| Crystal | Theory | Remark | Surface migration energy by the hopping mechanism, easiest direction [eV] | Exchange diffusion barrier with a surface atom [eV] |
|---|---|---|---|---|
| a single Ru adatom on Ru(0001) with Ag in a quarter of its top layer | DFT (PBEsol) | not checked against measurements; the added element's arrangement is assumed | 1.982 | 2.210 |
| a single Co adatom on Cu(100) under 3% of biaxial tension | r²SCAN+rVV10 | not checked against measurements | 0.692 | 0.627 |